Crystal & System & Functional & Remark & Smallest distance between an tungsten atom and any nickel atom [Å] & Smallest distance between an tungsten atom and any aluminum atom [Å] & Bader partial charge on the W solute [e] & GB expansion along the plane normal, referenced to the clean GB [Å] \\
\hline
W substituting for Ni at the Σ9 (221)[1-10] symmetric tilt grain boundary in CsCl-type NiAl & 4.06 solute atoms per nm² & r2SCAN & a lower structure may exist & 2.53 & 2.59 & -2.26 & 0.21 \\